[HSE06//r²SCAN+rVV10] initially bare Ge(100), with buckled dimers (p(2×2)), after adsorbing 7.8 I per nm², reaction I(g) → I(surface), 1.28 nm² cell (remark: r2SCAN+rVV10 missed its lab check on metals; a rebuilt layer, which a real surface needn't reach): average reaction energy from zero to this coverage = -2.04 eV